Calculated properties

Crystal & Case & Method & Remark & Change in the ferromagnetic slab's spin moment on coating [μB per molecule] \\
\hline
pristine (0001) facet of Co & ordered monolayer of the phosphonic acid C12H11O3P (R-PO(OH)2 → RPO3H* + ½ H2, R = biphenyl-4-yl), molecular coverage 3.17 nm⁻², 1 per periodic cell & rev-vdW-DF2 & not checked against measurements; uncertain by about 0.2 μB & 0.1 \\